First-principles data

Within DFT-r2SCAN, Li$_4$ScPu$_3$Se$_8$ (No. 166) is found to have a site moments (Sc) of 0.04 μB and a site moments (Pu) of 4.81 μB.
InZrS$_2$ (No. 164) was studied in DFT-r2SCAN, where its width of hyperbolic range equals 0.00 eV and its mean interband ε2 from 800 to 2500 nm equals 12.
LiPr$_4$CuO$_8$ (No. 65) was studied in DFT-r2SCAN (remark: 4f levels left out), where its energy above hull equals 0.0 meV/atom and its density equals 7.15 g/cm³.
Within r²SCAN+rVV10, C$_6$H$_{14}$N$_8$O$_{10}$S (No. 15) is found to have a field gradient Vzz (S) of -1.47 ×10²¹ V/m², a field gradient's asymmetry (S) of 0.70, a quadrupole coupling size (S) of 2.47 MHz and a highest NQR line (S) of 1.33 MHz.
Within r²SCAN+rVV10, K$_3$LiPa$_3$Se$_8$ (No. 166) is found to have a field gradient Vzz (K) of -1.23 ×10²¹ V/m², a field gradient's asymmetry (K) of 0.77, a quadrupole coupling size (K) of 1.79 MHz, a highest NQR line (K) of 0.982 MHz, a field gradient Vzz (Li) of 0.026 ×10²¹ V/m² and a field gradient's asymmetry (Li) of 0.00.
Within r²SCAN+U, NaCo(SO4)2 (C2/m) is found to have a volume of 12.1 Å³ per atom.
Within DFT-r2SCAN, Pt$_5$Ge$_2$ (No. 15) (remark: metallic, and in good metals electrons carry most of the heat) is found to have an electronic thermal conductivity by Wiedemann Franz at 300 K of 17 W/(m K), a bulk over shear modulus of 3.52, a longitudinal sound speed of 4.03 km/s, a transverse sound speed of 1.83 km/s, a mean sound speed of 2.06 km/s, a Debye temperature of 243 K and a minimum lattice thermal conductivity of 0.67 W/(m K).
Within DFT-r2SCAN, Y$_9$Al$_3$O$_2$ (No. 164) is found to have a mean Bader charge (Y) of 1.17 e, a mean Bader charge (Al) of -2.26 e and a mean Bader charge (O) of -1.61 e.